DFT results

Ca2Au4Zn3Ga (P-4m2), -4.5% uniaxial strain along [110] by DFT (PBEsol) -> density of states N(E) averaged over approximately E_F ± 0.2 eV 0.406 states/eV per atom, E(ε) − E(0) 8.054 meV atom⁻¹, stress along the uniaxial loading direction (positive for tension) -3.442 GPa
TaSiGe (P3112, #151), -2.4% axial strain in the [0001] direction by DFT (LDA) -> density of states N(E) averaged over approximately E_F ± 0.2 eV 0.337 states/eV per atom
TlSc3 (Pm-3m, #221) by DFT (LDA) -> density of states N(E) averaged over approximately E_F ± 0.2 eV 1.883 states/eV per atom, mean Fermi speed 1.534 10⁵ m/s
Al5SiTe4 (I4/m, #87) by vdW-DF3-opt1 -> density of states N(E) averaged over approximately E_F ± 0.2 eV 0.280 states/eV per atom
AlCu (Cmcm, #63) by DFT (PBEsol) -> density of states N(E) averaged over approximately E_F ± 0.2 eV 0.257 states/eV per atom, mean Fermi speed 10.57 10⁵ m/s
CoI2, sheet by DFT (LDA) -> density of states N(E) averaged over approximately E_F ± 0.2 eV 0.848 states/eV per atom, spin polarization P close to the Fermi level 91.24 %, largest on-site spin moment 0.796 μB
AuIn2 (Fm-3m), -1.5% biaxial strain in the (110) plane by DFT (LDA) -> density of states N(E) averaged over approximately E_F ± 0.2 eV 0.333 states/eV per atom, mean Fermi speed 11.47 10⁵ m/s, direction-averaged in-plane stress σ_ip (positive for tension) -1.278 GPa
Fe2PtAl3 (P4/mmm), +2% uniaxial strain along [100] by DFT (LDA) -> density of states N(E) averaged over approximately E_F ± 0.2 eV 0.740 states/eV per atom, spin polarization P close to the Fermi level -35.74 %, largest on-site spin moment 0.266 μB